{"formula": "cubic SiC", "sg": "F-43m, no. 216", "case": "perfect dislocation with an angle of 60° between Burgers vector and line direction, Burgers vector 1/2⟨110⟩, line along ⟨110⟩, glide plane (111), core structure: Si core: glide set, with a 5/7 ring and its core atoms paired along the line; C core: glide set, with a 5/7 ring and a single period, dipole array with cores 15 Å apart", "xc": "DFT-r2SCAN", "remark": "not checked against measurements", "minimum bond angle at the Si core [deg]": 82, "max. bond angle, Si dislocation core [deg]": 141, "min. ΔV_Voronoi/V_bulk, Si core [%]": -9.1, "max. ΔV/V_bulk of the atomic Voronoi cells at the Si core [%]": 25.5}
{"formula": "a-InGaZnO4 with OH coverage of 6.9 nm⁻²", "case": "Cl atom (bonded to Si; accepting 2 H bonds from O) of intact adsorbed SiH2Cl2, coverage 0.86 per nm²", "xc": "PBEsol ΔSCF on r2SCAN+rVV10 geometries", "remark": "not checked against measurements; one small patch, and a learned potential made the glass; the surface is metastable, as it has a lower form; at best metastable, as a reacted form is lower", "chemical shift ΔEb of the chlorine 2p3/2 binding energy relative to chlorine bonded to silicon in SiH2Cl2 vapour [eV]": -2.98}
{"formula": "hafnium on the gallium site with added hydrogen near the interface of a-HfO2 on a-InGa3Zn2O8", "case": "2.8 Å into the amorphous InGa3Zn2O8 from interface 1", "xc": "DFT-HSE06", "remark": "one site in one model", "total spin magnetization in charge state +2 [μB]": 0.00}
{"formula": "otherwise Cl-terminated Si(001)-(2×1)", "case": "reaction SiH3CH3(g) → SiH3* + CH3* (dissociative adsorption) at the two atoms of one dimer (bare Si and bare Si), 2.36 nm² cell", "xc": "transition-state theory on rev-vdW-DF2//r2SCAN+rVV10", "remark": "r2SCAN+rVV10 missed its lab check on barriers; a higher saddle may lie on the way", "base-10 logarithm of the forward reaction rate constant (s⁻¹) from the adsorbed complex at 800 °C": 6.2, "base-10 logarithm of the forward reaction rate constant (s⁻¹) from the adsorbed complex at 1000 °C": 7.1}
{"formula": "wurtzite GaN", "case": "copper substitutional on gallium (Cu_{Ga}), charge -1, spin 1/2, about Cs symmetry, nucleus: Cu with 4 N at 1.96 to 2.05 Å, part of the defect and with the most spin", "xc": "DFT-HSE06", "remark": "transition-metal guests' couplings missed their lab check; the orbital term is left out, and may be large", "⁶³Cu anisotropic hyperfine constant b (A∥ = a + 2b) [MHz]": 279}
{"formula": "F/Ru(0001) with 7.9 F atoms nm⁻² adsorbed on the originally clean surface", "case": "reaction 1/2 F2(g) → F(surface), 0.76 nm² cell", "xc": "r2SCAN+rVV10", "remark": "this method missed its lab check", "mean energy of reaction for building up this coverage from zero [eV]": -3.27, "incremental reaction energy, averaged from 5.3 per nm² up to this coverage [eV]": -3.16}
{"formula": "orthorhombic ZrSi", "sg": "Cmcm, no. 63", "case": "vacancy on the silicon sublattice (V_{Si})", "xc": "DFT-r2SCAN", "remark": "not checked against measurements", "activation volume for migration along the a axis [Å3]": 12.1, "attempt frequency for hops along the a axis (Vineyard theory) [THz]": 11, "absolute value of the saddle-point imaginary phonon frequency for diffusion along a [THz]": 4.5}
{"formula": "bcc Mo(110) / 7.1 O atoms per nm² / bcc W(110) junction", "case": "listed from the bottom up, strained by up to 0.3%, close-packed rows parallel", "xc": "RPBE", "remark": "the same calculation in r2SCAN missed its lab check; an idealized interface; the parted faces rebuild", "minimum work of separation [J/m2]": 2.38}
{"formula": "the gas-phase abstraction TaI5 + H → TaI4 + HI", "xc": "ωB97X-D3(BJ)", "Hirshfeld stockholder charge on the first product's tantalum atom [e]": 0.28, "r_H–I (new bond in product 2) [Å]": 1.61, "H-I Mayer BO (bond formed, product 2)": 0.99}
{"formula": "gaseous MoH(CO)3⁻", "case": "singlet, anion of: tricarbonylhydridomolybdenum", "xc": "ωB97X-D3(BJ)", "zero-point energy [eV]": 0.803, "lowest harmonic wavenumber ν̃_min [1/cm]": 89, "largest harmonic wavenumber [1/cm]": 2009}
{"formula": "gaseous AlFI2⁻", "case": "doublet, anion of: fluorodiiodoaluminium", "xc": "ωB97X-D3(BJ)", "r(Al-F) [Å]": 1.693, "Al–I distance (center to ligand) [Å]": 2.588, "F–Al–I valence angle [deg]": 107, "angle I-Al-I [deg]": 108}
{"formula": "a-Ga-Zn-O (cation ratio Ga:Zn = 5:1)", "case": "O atom (neighbours Ga at 1.89 Å (which has 5 O), Ga at 1.89 Å (4 O), Ga at 1.92 Å (3 O); 2.62 Å from the defect) at an O vacancy holding one H (charge 0; as H on metal; the missing O was bonded to 3 Ga; nearest metals Ga at 1.3 Å, Ga at 1.7 Å, Ga at 2.8 Å, Ga at 3.3 Å and Ga at 3.5 Å)", "xc": "LAK on r2SCAN geometries", "remark": "a learned potential made the glass; this form is never the stable one in HSE06", "s-orbital spin population in the atom's PAW sphere [electrons]": 0.005, "p-projected spin density integrated over the atomic PAW sphere [electrons]": 0.050}
{"formula": "the gas-phase dissociative electron attachment e⁻ + ZnEt2(NHMe2) → ZnEt(NHMe2)⁻ (as loosely held pieces) + C2H5", "xc": "B2GP-PLYP-D3(BJ)//ωB97X-D3(BJ)", "remark": "not checked against measurements", "reaction threshold energy from thermochemistry at 0 K [eV]": 2.24}
{"formula": "the reaction TaF* → Ta* + F* on Al-terminated Al3Ta(110)", "xc": "rev-vdW-DF2", "remark": "this method puts whole depositions too far uphill", "ΔE of reaction with adsorbates at infinite separation [eV]": 0.64}
{"formula": "a-In-Ga-O (cation ratio In:Ga = 1:1)", "case": "O atom (neighbours Ga at 1.87 Å (which has 4 O), In at 2.12 Å (5 O), In at 2.13 Å (4 O); 2.33 Å from the defect) at an O vacancy (charge +1; the missing O was bonded to 2 In and 1 Ga; nearest metals Ga at 1.7 Å, In at 1.9 Å, In at 2.7 Å, Ga at 3.1 Å and Ga at 3.2 Å)", "xc": "LAK on r2SCAN geometries", "remark": "a learned potential made the glass; this form is never the stable one in HSE06", "s-orbital spin population in the atom's PAW sphere [electrons]": 0.005, "p-projected spin density integrated over the atomic PAW sphere [electrons]": 0.064}
{"formula": "t-phase Hf0.25Zr0.75O2 (P42/nmc) with 12.5% Gd (cation-site basis) and 3.12% compensating O vacancies (O-site basis)", "case": "stress-free, one quasi-random Zr21Hf7Gd4O62 cell", "xc": "DFT-PBEsol", "remark": "not checked against measurements; the tetragonal cell is distorted, and is tetragonal only on average", "shortest pseudocubic lattice parameter [Å]": 5.122, "second-longest pseudocubic lattice parameter [Å]": 5.124, "longest pseudocubic lattice parameter [Å]": 5.146}
{"formula": "gaseous Co(CO)2(NO)(CNMe)", "case": "name: dicarbonyl(methyl isocyanide)(nitrosyl)cobalt", "xc": "ωB97X-D3(BJ)", "shortest Co–C bond length (central atom to ligand) [Å]": 1.839, "longest Co–C distance from the central atom to a ligand [Å]": 1.913, "Co–N distance (center to ligand) [Å]": 1.689, "smallest angle between two Co–C bonds at the same Co atom [deg]": 101, "widest C–Co–C angle [deg]": 102, "smallest C–Co–N bond angle [deg]": 115}
{"formula": "C-covered Co(0001) surface (atomic C adlayer)", "case": "0.85 nm² cell", "xc": "optB88-vdW//rev-vdW-DF2", "remark": "not checked against measurements", "ΔEf per adsorbate at 1.2 nm^-2 vs. CH4(g) and H2(g), mean [eV]": 1.88}
{"formula": "organosilicate glass (SiCOH) with CH3/Si = 1/3 (Si30C10O55H30 model)", "case": "one CO2 molecule, at one cell's bottleneck, centred 2.36 Å from the nearest atom of the undisturbed glass, closest contact O to H 2.35 Å", "xc": "rev-vdW-DF2 on r2SCAN+rVV10 geometries", "remark": "not checked against measurements; the glass is a bond-switching model; one of the path's saddles is unconfirmed, so the barrier may be too low", "percolation barrier for permeation through the glass, measured from the free gas [eV]": 0.56, "Ea for diffusion (highest transition state on the easiest route through the glass vs. the most stable site) [eV]": 0.90}
{"formula": "F⁻ formation from gas-phase MoF5(OH)⁻ by neutral loss of MoF4(OH)", "xc": "ωB97M-V//ωB97X-D3(BJ)", "remark": "not checked against measurements", "0 K dissociation energy [eV]": 3.89}
{"formula": "α-Al2O3", "case": "iron substitutional on aluminum (Fe_{Al}), neutral, 5 unpaired electrons, 1e20 defects/cm³", "xc": "r2SCAN + T-matrix and Boltzmann transport", "remark": "this method missed its lab check; leaves out scattering by the defect's spin or reorientation", "avg. phonon-defect scattering rate (ΔM only, f = 2 THz) [ns⁻¹]": 0.089, "avg. phonon-defect scattering rate (ΔM only, f = 3 THz) [ns⁻¹]": 0.55, "avg. phonon-defect scattering rate (ΔM only, f = 4 THz) [ns⁻¹]": 2.4, "avg. phonon-defect scattering rate (ΔM only, f = 6 THz) [ns⁻¹]": 39, "avg. phonon-defect scattering rate (ΔM only, f = 8 THz) [ns⁻¹]": 73, "avg. phonon-defect scattering rate (ΔM only, f = 12 THz) [ns⁻¹]": 34}
{"formula": "reaction IrCp(CO)2* + H* → Ir(CO)2* + CpH* on Si-terminated IrSi(011) (axes b < a < c)", "xc": "rev-vdW-DF2", "remark": "this method missed its lab check; the saddle is only one stage's, and another may be higher; DFT didn't follow the whole path; an earlier saddle may be higher", "activation energy relative to the separately adsorbed reactants [eV]": 1.23}
{"formula": "gaseous ScH3⁻", "case": "doublet, anion of: scandium trihydride", "xc": "ωB97X-D3(BJ)", "Hirshfeld partial charge on scandium [e]": -0.06, "Hirshfeld atomic charge of each H [e]": -0.31, "Hirshfeld ρs(Sc)": 0.98, "spin population (Hirshfeld) of each hydrogen atom": 0.01}
{"formula": "hydroxylated monoclinic ZrO2(-111) facet bearing 4.5 bridging OH groups per square nanometer", "case": "reaction Hf(OtBu)4 → Hf(OtBu)3* + OtBu* (Hf(OtBu)4 = tetrakis(tert-butoxo)hafnium), 1.33 nm² cell, gas at 10 Pa", "xc": "transition-state theory on HSE06-D3(BJ)//r2SCAN+rVV10", "remark": "r2SCAN+rVV10 missed its lab check on sticking probabilities; a lower path may exist; crowded by its periodic images; includes a rearrangement of the surface; the saddle may be that of another motion; with estimated vibrations", "log10(k/s⁻¹) from the adsorbed state at 250 °C": 3.2}